Simulation summary

## Al(C2H5)F2 adspecies on the Al termination of NiAl(100)
detailed balance with unit sticking on optB88-vdW//rev-vdW-DF2 results
remark: the same calculation in rev-vdW-DF2 missed its lab check on binding energies
log10 of the rate constant for desorption in s⁻¹ at 200 °C: -9.7
log10 of the rate constant for desorption in s⁻¹ at 300 °C: -4.9
log10 of the rate constant for desorption in s⁻¹ at 400 °C: -1.6

## Rh(100) with adsorbed HF
detailed balance with unit sticking on r²SCAN+rVV10//rev-vdW-DF2 results
remark: the same calculation in rev-vdW-DF2 missed its lab check on binding energies
log10 of the rate constant for desorption in s⁻¹ at 200 °C: 10.5
log10 of the rate constant for desorption in s⁻¹ at 300 °C: 10.9
log10 of the rate constant for desorption in s⁻¹ at 400 °C: 11.2

## RuCl2(CO)3(ads) on RuAl(110) with Al/Ru termination
detailed balance with unit sticking on r²SCAN+rVV10//rev-vdW-DF2 results
remark: the same calculation in rev-vdW-DF2 missed its lab check on binding energies; the slab's lower magnetic state isn't used
log10 of the rate constant for desorption in s⁻¹ at 200 °C: -39.5
log10 of the rate constant for desorption in s⁻¹ at 300 °C: -29.2
log10 of the rate constant for desorption in s⁻¹ at 400 °C: -22.0